DFT results

Crystal; Functional; Remark; Barrier height Φ_Bn [eV]; Barrier height Φ_Bp [eV]
ZrPt₃/AlGaN₂ (0001) interface; r2SCAN with HSE06 band edges; this method failed its lab check; 2.13; 2.06
nickel disilicide/silicon (001) interface, with Er segregated at the interface; r2SCAN with HSE06 band edges; "this method failed its lab check; 4f levels left out"; -0.02; 1.14